Calculated properties

PBEsol + spin-orbit coupling run on Sr2NiCuSb2 (P-6m2) finished: Drude plasma energy = 3.1 eV, Fermi-surface rms of the electron group velocity = 0.46 ×10⁶ m/s, logarithmic average phonon frequency ω_log = 13 meV, coupling-weighted RMS phonon energy = 15 meV, Eliashberg function moment 2∫ω α²F(ω) dω = 46 meV², λ-weighted median phonon energy = 12 meV